W5MoAl2 in P-4m2 by EAM (force field) => single-crystal elastic constant C44 96.92 GPa, Hill-averaged Poisson ratio 0.317, polycrystalline P-wave velocity 5.790 km/s, aggregate shear-wave velocity VS 2.999 km/s, elastic Debye temperature θD 390.7 K
W3Mo2Si10 in I4/mmm, As_Si defect (site 3 of 5), dopant: As, 10% by DFT-r2SCAN => density of states within about 0.4 eV of the Fermi energy 0.173 states/eV per atom
bowieite (rhodium(III) sulfide), (010) surface plane, d_slab = 6.0 Å by DFT-HSE06 (remark: doubtful: it includes the strain energy of another functional's geometry) => γ_surf 1.2 J m-2
Sc2Cu5NiGe in Cm by SevenNet-0 (machine-learned potential) => Voigt–Reuss–Hill shear modulus 27.76 GPa, E_Hill 76.80 GPa, maximum zone-centre phonon frequency ω_max of the modelled cell 314.1 cm^-1, ΔH_mix relative to Sc2Ni6Ge (C2/m) and Sc2Cu6Ge (C2/m) -11.75 meV atom⁻¹, Hill-averaged Poisson ratio 0.383, polycrystalline P-wave velocity 4.604 km/s
HfSbTe in C2/m, V_Te^0 defect, supercell size: 30 atoms, reference: pure elements by DFT-r2SCAN => ΔEf 2.8 eV
HfPdZn2 in F-43m by SevenNet-0 (machine-learned potential) => wavenumber of the lowest-lying optical phonon at the Brillouin zone centre (negative if imaginary) 84.62 cm^-1
Fr2PoCl4Br2 in I4/mmm, V_Po^0 defect, simulation box of 36 atoms by DFT-r2SCAN (remark: doubtful: the cell's symmetry or starting geometry may have kept it from a lower structure) => total magnetization of the cell 1.999 Bohr magnetons, largest on-site spin moment 0.303 Bohr magnetons
HfZr2TiS8 in Cm, Hf_Zr^0 defect (site 2 of 2), simulation box of 24 atoms by HSE06+D3(BJ) => calculated largest spacing between adjacent energy levels near the Fermi level 1.282 eV, calculated E_LUMO − E_HOMO 1.282 eV
Cd2Zn3S3Se2(11-20) in R3m, d_slab = 8.0 Å by Stillinger-Weber (force field) => γ_surf 0.9 J m-2
Sb8SeS5Te6 in Cm by N12 (remark: doubtful: it includes the strain energy of another functional's geometry) => ΔH_mix relative to Sb4Se3Te3 (R3m) and Sb4S3Te3 (R3m) -3.901 meV atom⁻¹
Sc5SbTe4 in I4/m, (001) surface, 8.7 Å film by DFT-HSE06 => calculated Eg 0.0 eV
PdNi2Ge2Si in P4mm, neutral Pd vacancy, 24-atom cell by DFT-PBEsol => density of states within about 0.4 eV of the Fermi energy 0.479 states/eV per atom
vacancy-ordered double perovskite cesium zirconium chloride(111), d_slab = 12.0 Å by mTASK => EA 2.1 eV
Cr2Rh in Fd-3m, Mn substituting for Cr, 1 in 16 by MS0 => density of states within about 0.4 eV of the Fermi energy 0.784 states/eV per atom
IrCuAl2 in Cmme, Sb substituting for Ir, 1 in 8 by DFT-r2SCAN => unit-cell parameter a 5.216 angstrom, cell parameter along the b axis 7.908 angstrom, unit-cell edge length c 5.353 angstrom, mean dopant–neighbour distance over the 14 closest atoms 2.909 angstrom, relative change in volume per atom 3.809 %
RhAl3(0001) in P63/mmc, d_slab = 3.9 Å by r2SCAN+rVV10 => density of states within about 0.2 eV of the Fermi energy 1.397 states/eV per atom